Computed values

According to HSE06, a Se substitutional on O in bixbyite indium oxide in Ia-3 (net spin 1 μB at charge +1 and 0 μB at charge 0) (remark: one charge is never the lowest (negative U)) has a (+/0) thermodynamic transition level above the valence band edge of 1.37 eV and a donor ionization energy (+/0) of 1.23 eV.
At the DD-r2SCAN level, a Mo substitutional on Ge in rutile germanium dioxide in P42/mnm (net spin 1 μB at charge +1 and 2 μB at charge 0) shows a (+/0) thermodynamic transition level above the valence band edge of 2.84 eV and a donor ionization energy (+/0) of 2.16 eV.